First-principles data

Crystal & Space group & Case & Method & Result \\
\hline
ZrN & No. 225 & in the TiN lattice & LDA+SOC & D(E) averaged from about 0.2 eV below to about 0.2 eV above E$_{F}$ 0.256 states/eV per atom; mean Fermi velocity ⟨v$_{F}$⟩ 12.30 10⁵ m/s \\
ZrTi$_{3}$N$_{4}$ & No. 221 & - & vdW-DF-C09 & D(E) averaged from about 0.2 eV below to about 0.2 eV above E$_{F}$ 0.413 states/eV per atom \\